Li4Ba2Ca2Sb3As [Cm, #8]
functional: HSE06 hybrid DFT
mean bond length at the As site for 3-fold coordination: 2.716 Å
mean bond length at the Sb site for 3-fold coordination: 2.792 Å

Ba2Ca2Ag4As3P [Cm, #8]
functional: r2SCAN meta-GGA
mean bond length at the As site for 3-fold coordination: 2.628 Å
mean bond length at the P site for 3-fold coordination: 2.563 Å

AsPTe3 [Cm, #8]
functional: r²SCAN+D3(BJ)
mean bond length at the As site for 3-fold coordination: 2.722 Å
mean bond length at the P site for 3-fold coordination: 2.659 Å

Fe4AsP3Te4 [P1]
functional: HSE06 hybrid DFT
mean bond length at the As site for 3-fold coordination: 2.300 Å